Calculated properties

SnGe4Si in Cm, no. 8, neutral Ge_Sn (next to 2 Ge and 2 Si), cell size N_atoms = 36
functional: optB88-vdW
calculated occupied-unoccupied gap: 0.000 eV

In2Ga6AsSb7 in Cm, neutral Sb vacancy (site 1 of 7), 48-atom cell
functional: DFT-PBEsol
calculated occupied-unoccupied gap: 0.000 eV

In5NAs4 in I-4, no. 82, Hg_In (next to 4 As), site fraction 1/20
functional: DFT (r2SCAN)
calculated occupied-unoccupied gap: 0.000 eV

Ca2MoN3 in P-1, no. 2
functional: DFT-PBEsol
calculated occupied-unoccupied gap: 0.844 eV